Calculated properties

Task: estimate the DFT (PBEsol) result for the band of the O-H stretch of weakly hydrogen-bonded OH bonded to Si (one mode per cell) at the reacting site before the step O-SiMe3* + GaMe3 → O-GaMe2* + SiMe4 (earlier: SiMe3(NMe2) binds at O-H and loses NMe2 as HNMe2) on α-cristobalite SiO2(101) with 4.9 single silanols per nm² (1.6 nm² cell).
Answer: mean length of the stretching bonds 0.978 Å